TiAl3-type Pd3Ta was studied in PBEsol, where its DOS near E_F (about ±0.2 eV) equals 0.356 states/eV per atom and its average electron speed at the Fermi level equals 5.307 10⁵ m/s.
tetragonal Al2CoPt2 (space group I4/mmm, #139) was studied in optB86b-vdW, where its DOS near E_F (about ±0.2 eV) equals 0.895 states/eV per atom, its spin polarisation in the vicinity of the Fermi level equals -70.10 % and its maximum site-projected spin moment equals 1.590 μB.